Computed values

[WC] delafossite CuAlO2 (R-3m), Sb substituting for Cu, 1 in 13 (remark: doubtful: it includes the strain energy of another functional's geometry): substitution energy = 1.05 eV
[DFT (LDA)] Ga₃Al₄P₄As₃ (No. 160), S-for-P substitution (site 2 of 4), sublattice concentration 1/12 (remark: doubtful: it includes the strain energy of another functional's geometry): substitution energy = 0.18 eV
[DFT-r2SCAN] MgTa₃B₈ (No. 191), Ag-for-Mg substitution, sublattice concentration 1/4 (remark: doubtful): substitution energy = 2.69 eV
[DFT-PBEsol] NpSn₃ (No. 123), Ca-for-Np substitution, sublattice concentration 1/8: substitution energy = -1.14 eV
[r2SCAN+rVV10+SOC] Ga₈P₂As₅Sb (No. 6), Al-for-Ga substitution (site 5 of 8), sublattice concentration 1/16 (remark: doubtful: it includes the strain energy of another functional's geometry): substitution energy = -0.32 eV
[PET-MAD-S 1.6 (machine-learned potential)] Hf₅Ta₂C₇ (No. 12), N-for-C substitution (site 4 of 4), sublattice concentration 1/21: substitution energy = -2.00 eV
[DFT-PBEsol] hexagonal Mn₃Sn, Si-for-Sn substitution, sublattice concentration 1/6: substitution energy = -0.95 eV
[DFT-r2SCAN] BaTeO₄ (barium tellurate) (No. 14), Se-for-O substitution (site 3 of 4), sublattice concentration 1/32 (remark: doubtful: the cell isn't fully relaxed): substitution energy = 3.26 eV
[DFT-HSE06] BaCaZnSe₃ (No. 63), La-for-Ca substitution, sublattice concentration 1/6: substitution energy = 0.41 eV
[BLYP] chalcopyrite silver indium selenide (No. 122), Co-for-In substitution, sublattice concentration 1/8 (remark: doubtful: it includes the strain energy of another functional's geometry): substitution energy = 1.87 eV
[SevenNet-0 (machine-learned potential)] Ga₅AlAs₃Sb₃ (No. 8), Te-for-As substitution (site 3 of 3), sublattice concentration 1/9: substitution energy = 0.13 eV
[r2SCAN+rVV10] CaYNi₄Si₄ (No. 65), Au-for-Ni substitution, sublattice concentration 1/12: substitution energy = 0.72 eV
[rVV10] AgNCO (P21/m), Se substituting for N, 1 in 12: substitution energy = 2.77 eV
[DFT-PBEsol] Sc₂Mn₃Al (No. 166), Lu-for-Sc substitution, sublattice concentration 1/8: substitution energy = 0.35 eV
[DFT-HSE06] LaNi₂O₄ (No. 15), K-for-La substitution, sublattice concentration 1/4 (remark: doubtful: it includes the strain energy of another functional's geometry): substitution energy = 6.50 eV
[DFT-HSE06] CrTi₃C₂N₂ (No. 99), P-for-C substitution (next to 1 Cr and 5 Ti), sublattice concentration 1/8: substitution energy = 1.96 eV